First-principles data

- BiMn₂SnO₆ (No. 1): r2SCAN+U shifted to the HSE06 gap static refractive index n(0) 2.26, electronic dielectric constant 5.09, refractive index at 589 nm 2.40, optical anisotropy Δn in the long-wavelength limit 0.189, birefringence Δn at 589 nm 0.281, direct absorption onset at α = 1 μm⁻¹ 2.68 eV
- C₁₄H₁₈Cl₂N₂Pd (No. 2): r2SCAN+rVV10 ratio of bulk to shear moduli (K/G) 2.16, longitudinal speed of sound 3.29 km s⁻¹, transverse wave speed cT 1.76 km s⁻¹, average acoustic velocity 1.97 km s⁻¹, Debye temperature 275 K, lower limit of lattice thermal conductivity 0.84 W m⁻¹ K⁻¹
- HfNbMoIr (No. 216): r²SCAN unscreened intraband plasma energy 3.40 eV, position of the lowest plasmon resonance 14.48 eV, solar-weighted absorptance of an optically thick sample 40 %, light transmittance τv of a 10 nm layer 12 %, interband ε2 averaged over 800–2500 nm 36
- MgCoSi (P4/nmm): r²SCAN DOS(EF) 0.39 per eV per atom
- NaSnP (No. 186): r2SCAN+rVV10 shortest Sn–P bond length 2.60 Å, shortest Na–P bond length 2.94 Å
- RhPdCuSb (No. 216): r²SCAN bandgap calculated with spin–orbit coupling (SOC) 0.00 eV
- KCd2AcF8 (I-4m2): HSE theoretical electronic band gap 6.4 eV
- Na₂CeScSe₄ (No. 10): r2SCAN+rVV10 cerium site moment 1.00 μB
- NaLi2SbCl8 (P-1): r2SCAN+rVV10 E_f -1.5 eV per atom
- Ge₂AsTe₃ (No. 71): r2SCAN+rVV10 shortest As–Te bond length 2.94 Å, shortest Ge–Te bond length 2.94 Å
- MgAlVS₄ (No. 74): r²SCAN average electron effective mass 0.81 m₀
- VMoS₄ (No. 187): r2SCAN+rVV10 reflectivity for light of wavelength 450 nm 41 %, reflectivity for light of wavelength 550 nm 40 %, reflectivity for light of wavelength 633 nm 38 %, reflectivity for light of wavelength 650 nm 38 %
- C₁₈H₆F₁₈N₂ (No. 2): r2SCAN+rVV10 Vzz(N) -10.0 ×10²¹ V/m², asymmetry parameter of the electric field gradient at N 0.32, unsigned quadrupole coupling constant (QCC) of N 4.96 MHz, highest-frequency N NQR line 4.11 MHz
- C₁₅H₁₅FN₂O₃ (No. 2): HSE theoretical direct band gap 4.22 eV, bandgap calculated with spin–orbit coupling (SOC) 4.22 eV
- Mg₃Pd₂AuGa₃ (No. 189): r²SCAN mean Bader effective charge QB of Mg 1.60 e, mean Bader effective charge QB of Pd -1.56 e, mean Bader effective charge QB of Au -1.43 e, mean Bader effective charge QB of Ga -0.08 e
- VNiRuGa (I-4m2): r²SCAN Vzz(V) -0.21 ×10²¹ V/m², asymmetry parameter of the electric field gradient at V 0.00, unsigned quadrupole coupling constant (QCC) of V 0.263 MHz, highest-frequency V NQR line 0.056 MHz, Vzz(Ni) -2.77 ×10²¹ V/m², asymmetry parameter of the electric field gradient at Ni 0.00